DFT results

Crystal, Space group, System, Functional, Remark, Substitution energy [eV]
rock salt cadmium monosulfide, Fm-3m, "substitutional bismuth on the sulfur site (Bi_S), 1 of 16 replaced", LAK, doubtful: it includes the strain energy of another functional's geometry, 3.90
monoclinic GaInSSe, Cm, "substitutional antimony on the sulfur site (Sb_S), 1 of 9 replaced", SevenNet-l3i5+D3(BJ) (machine-learned potential), -, 1.56
rhombohedral Nb3Ta2C5, R-3m, "substitutional tungsten on the tantalum site (W_Ta), 1 of 8 replaced", DFT (PBE), -, 1.66
monoclinic Al4Ni3Pt, C2/m, "substitutional zinc on the platinum site (Zn_Pt), 1 of 4 replaced", DFT (PBEsol), -, 1.71
epsilon-gallium monotelluride, -, "substitutional lead on the gallium site (Pb_Ga) (site 1 of 2), 1 of 16 replaced", DFT (LDA), doubtful: it includes the strain energy of another functional's geometry, 1.34
orthorhombic GaInP2, Pmn21, "substitutional silicon on the gallium site (Si_Ga), -2.25% (001) epitaxial strain, dopant fraction 1/8", DFT (PBE), -, 1.42
orthorhombic lithium gallium diselenide (LiGaSe2), Pna21, "substitutional bromine on the selenium site (Br_Se) (site 1 of 2), 1 of 16 replaced", PET-OMat-S (machine-learned potential), -, 0.20
InGaZnO4, R3m, "Mg substituting for Zn, 1 in 4", MACE-MPA-0 (machine-learned potential), -, -2.52
AlB2-type hafnium diboride, P6/mmm, "substitutional vanadium on the hafnium site, 1 of 8 replaced", optB88-vdW, doubtful: it includes the strain energy of another functional's geometry, 1.59
Pt4GeSi, Cmmm, "Sb substituting for Ge, 1 in 4", DFT (r2SCAN), -, 0.92
C15 Au2Na, -, "substitutional cadmium on the sodium site (Cd_Na), 1 of 8 replaced", optB86b-vdW, doubtful: it includes the strain energy of another functional's geometry, 0.62
ZnSnSi2O7, C2, "Sb substituting for Si, 1 in 6", PET-OMat-S+D3(BJ) (machine-learned potential), -, 5.80
calcite-type aluminum orthoborate, -, "Zn atom occupying a B lattice site, 1 in every 8 substituted", DFT (PBEsol), -, 6.31
trigonal Ga5BP6, P3m1, "substitutional silicon on the phosphorus site (Si_P) (site 3 of 6), 1 of 18 replaced", DFT (r2SCAN), -, 1.89
trigonal SnTiS3Se, P3m1, "substitutional antimony on the sulfur site (Sb_S) (site 1 of 3), +1.6% (0001) epitaxial strain, dopant fraction 1/12", DFT (LDA), doubtful: it includes the strain energy of another functional's geometry, 1.90
B2 TiOs, Pm-3m, "Au substituting for Os, 1 in 16", DFT (PBEsol), -, 1.50
trigonal TaSiC2, P3m1, "substitutional arsenic on the carbon site (As_C) (site 1 of 6), 1 of 24 replaced", r2SCAN+D3(BJ)-ATM, -, 1.57
orthorhombic Al2GaF9, Cmmm, "substitutional sulfur on the fluorine site (S_F) (site 4 of 4), 1 of 18 replaced", DFT (PBEsol), -, 6.87
HfZrC2, P4/mmm, "Ti substituting for Zr, 1 in 8", DFT (PBEsol), -, 0.43
monoclinic InSc4N5, C2/m, "substitutional carbon on the nitrogen site (C_N) (next to 1 In and 5 Sc), 1 of 15 replaced", DFT (LDA), doubtful: it includes the strain energy of another functional's geometry, 4.51
K3SbTe4, I-43m, "As substituting for Te, 1 in 16", MACE-MPA-0 (machine-learned potential), -, 1.32
cubic Al2PdLi, Fm-3m, "substitutional silver on the lithium site (Ag_Li), 1 of 8 replaced", DFT (LDA), doubtful, 0.97
orthorhombic Ba2Ge, Pnma, "substitutional aluminum on the germanium site (Al_Ge), 1 of 8 replaced", DFT (PBEsol), -, 1.62
trigonal PtSnS2Se2, P3m1, "substitutional nitrogen on the sulfur site (N_S) (next to 3 Pt), 1 of 8 replaced", PET-OMat-S+D3(BJ) (machine-learned potential), -, 3.57